Calculated properties

At the r2SCAN with HSE06 band edges level, a C_O center in ε-bismuth sesquioxide (Wyckoff position 8e at (0.13, 0.06, 0.83)) (remark: further charges may be stable) shows an emission width at 300 K (hole capture at charge -2) of 0.47 eV.
At the r2SCAN+rVV10 with HSE06 band edges level, Co on Mg's site in Mg2CdZnSe4 (I-42m) shows an emission width at 300 K (electron capture at charge +1) of 0.28 eV.
At the r2SCAN with HSE06 band edges level, a v_O center in V2Te2O9 (P2_1/c, no. 14) (Wyckoff position 4e at (0.19, 0.64, 0.95)) (remark: further charges may be stable) shows an emission width at 300 K (hole capture at charge +1) of 0.63 eV.
According to r2SCAN+rVV10 with HSE06 band edges, a Fe_Ga center in strontium gallium aluminum selenide (Sr2GaAlSe5) (Cmc2_1, no. 36) has an emission width at 300 K (hole capture at charge -1) of 0.34 eV.
According to r2SCAN with HSE06 band edges, a Cr_Nb center in bismuth niobium oxide (Bi7Nb3O18) (P1, no. 1) (Wyckoff site 1a, x = 0.83, y = 0.64, z = 0.79) has an emission width at 300 K (hole capture at charge -2) of 0.55 eV.
At the DD-RSH-CAM level, a N_In center in indium aluminum nitride (InAl7N8) (Cm, no. 8) shows an emission width at 300 K (hole capture at charge 0) of 0.71 eV.
At the r2SCAN with HSE06 band edges level, N on Se's site in OsSbSe (P21/c) (remark: further charges may be stable) shows an emission width at 300 K (electron capture at charge 0) of 0.32 eV.
At the DD-RSH-CAM level, Cu on C's site in C (Fd-3m) shows an emission width at 300 K (electron capture at charge 0) of 0.33 eV.
At the r2SCAN with HSE06 band edges level, an Al_Si center in K-phase YSiO2N (C2/c, no. 15) (crystallographic site 8f, atomic coordinates (0.2, 0.21, 0.12)) (remark: further charges may be stable; By its imaginary polar vibration the perfect crystal would distort at 0 K, and these numbers are for the undistorted form) shows an emission width at 300 K (electron capture at charge 0) of 0.76 eV.
According to r2SCAN with HSE06 band edges, a Mg_Ge center in zinc-blende GeSi (F-43m, no. 216) has an emission width at 300 K (electron capture at charge 0) of 0.18 eV.
According to r2SCAN with HSE06 band edges, a Ni_Sn center in strontium tin oxide (SrSnO3) (Cmcm, no. 63) (remark: further charges may be stable) has an emission width at 300 K (hole capture at charge -1) of 0.56 eV.
At the r2SCAN+rVV10 with HSE06 band edges level, a Sb_Te center in rock-salt strontium monotelluride shows an emission width at 300 K (electron capture at charge 0) of 0.32 eV.